DFT results

## Al₂Zn₂LiCsTe₆ in C222₁, orthorhombic
HSE06+D3 results
E_f: -0.7 eV atom⁻¹

## GaLuBaO₂Se₂ in Pnma, orthorhombic
r2SCAN+rVV10 results
E_f: -2.3 eV atom⁻¹

## NbHf₁₇ScBe₁₈Te₁₈ in Pmm2, orthorhombic
DFT-r2SCAN results
E_f: -0.6 eV atom⁻¹

## AuCu₁₆La₁₅O₄₈ in Cm, monoclinic
r2SCAN+U results
E_f: -2.1 eV atom⁻¹

## ZrScLuCaS₆ in C2, monoclinic
DFT-r2SCAN results
E_f: -2.2 eV atom⁻¹

## ZnZr₅Sb₂ in Pnma, orthorhombic
r2SCAN+rVV10 results
E_f: -0.7 eV atom⁻¹

## PbTaZr₂LuC₃ in P6₃mc, hexagonal
DFT-r2SCAN results
E_f: -0.8 eV atom⁻¹

## Hf7AgB12Bi in P3m1
DFT-r2SCAN results
E_f: -0.9 eV atom⁻¹

## MgIn4Te4 in R-3m
DFT-PBEsol results
E_f: -0.4 eV atom⁻¹

## PdW₅Nb₆ in P4/mmm, tetragonal
DFT-r2SCAN results
E_f: 0.0 eV atom⁻¹

## Ca2GeO4 in Pbam
DFT-HSE06 results
E_f: -2.5 eV atom⁻¹

## MoPdO₄ in C2/c, monoclinic
r2SCAN+U results
E_f: -1.4 eV atom⁻¹